With DFT (r2SCAN), we obtain for CsBeAsO4 (Pna2_1) (remark: without LO-TO splitting) a highest-frequency Γ mode without LO–TO splitting of 1001 1/cm.
Calculations on CdAs2 (Pna21) with r2SCAN+rVV10 (remark: without LO-TO splitting) yield a highest-frequency Γ mode without LO–TO splitting of 265 1/cm.